Calculated properties

Q: What does SOGGA give for In2Sc3P2N3 in C2/m (remark: doubtful: it includes the strain energy of another functional's geometry)?
A: The mixing energy relative to In2Sc3N5 and In2Sc3P5 in the C2/m structure is 200.2 meV per atom.

Task: estimate the r2SCAN+D3(BJ) result for Sc3In2P3N2 in C2/m, no. 12 (remark: doubtful: the cell and its end members may not have kept one structure).
Answer: mixing energy relative to In2Sc3N5 and In2Sc3P5 in the C2/m structure 190.5 meV per atom